* Pd7V5 in C2/m, No. 12, (100) facet, slab thickness = 8.1 Å: PBEsol work function 4.56 eV